First-principles data

crystal	space group	case	theory	result
Cu2ZnI4	P-42m, #111	V_{Zn}×, 28-site supercell, all Δμ = 0 relative to the elemental phases	r2SCAN	formation enthalpy 1.86 eV
Zr4Co	Ibam, #72	-	PBEsol	density of states within about 0.2 eV of the Fermi energy 1.417 states/eV per atom